{"compound": "triclinic CuSeO4·5H2O(001) slab", "space_group": "P-1", "system": "terminated by a half layer of Cu, with O beneath, from the bulk band edges", "method": "HSE06", "ionization energy [eV]": 8.1}
{"compound": "monoclinic Ta2Ca2O7(010) slab", "space_group": "C2/m", "system": "Ca-terminated, with 2 O beneath, from the bulk band edges", "method": "r²SCAN", "ionization energy [eV]": 6.2}
{"compound": "trigonal Mo3Se4S2(0001) slab", "space_group": "P3m1", "system": "S-terminated, with Mo, S and Se beneath, from the bulk band edges", "method": "HSE06", "ionization energy [eV]": 5.6}
{"compound": "hexagonal CuSrAs(10-12) slab", "space_group": "P6_3/mmc", "system": "CuAs-terminated, with 2 Sr beneath, from the bulk band edges", "method": "r²SCAN", "ionization energy [eV]": 2.9}
{"compound": "monoclinic Ba2Sb2O2Se3(31-1) slab", "space_group": "C2/m", "system": "O-terminated, with Se beneath, from the bulk band edges", "method": "HSE06", "ionization energy [eV]": 4.1}
{"compound": "tetragonal Mn2BaP2(101) slab", "space_group": "I4/mmm", "system": "terminated by a half layer of Ba, with Mn beneath, from the bulk band edges", "method": "r²SCAN", "ionization energy [eV]": 2.3}
{"compound": "cubic Mg3NF3(100) slab", "space_group": "Pm-3m", "system": "MgF2-terminated, with Mg2NF beneath, from the bulk band edges", "method": "r²SCAN", "ionization energy [eV]": 4.5}
{"compound": "rhombohedral Zn2GeO4(21-31) slab", "space_group": "R-3", "system": "Zn-terminated, with Zn and O beneath, from the bulk band edges", "method": "r²SCAN", "ionization energy [eV]": 7.4}
{"compound": "β-MoO3(110) slab", "space_group": "P2_1/c", "system": "terminated by 2 O, with Mo2O3 beneath, from the bulk band edges", "method": "r²SCAN", "ionization energy [eV]": 8.0, "measured": "MoO3 (Pnma): ionisation energy = 9.5 eV"}
{"compound": "orthorhombic CuRb2Br3(001) slab", "space_group": "Pnma", "system": "Rb-terminated, with Br beneath, from the bulk band edges", "method": "HSE06", "ionization energy [eV]": 4.1}
{"compound": "Fe2(SeO4)3", "space_group": "P21/c", "system": "(10-1) surface, ending in 3 O over O, Se and O, from the bulk band edges", "method": "HSE06", "ionization energy [eV]": 11.1}
{"compound": "double perovskite CrCa2SbO6(001) slab", "system": "Ca2O2-terminated, with 2 O beneath, from the bulk band edges", "method": "HSE06", "ionization energy [eV]": 4.7}